First-principles data

Calculations on ordered Mg0.5Cd0.5GeP2 (space group I-4) with DFT-r2SCAN yield a hole mass (in the ab plane) of 0.58 m_e and a hole mass (along c) of 0.39 m_e.
With DFT-r2SCAN, we obtain for Hf2FeZn (space group P4/mmm) a mean Bader basin volume (Hf) of 15.4 Å³, a mean Bader basin volume (Fe) of 18.7 Å³ and a mean Bader basin volume (Zn) of 18.1 Å³.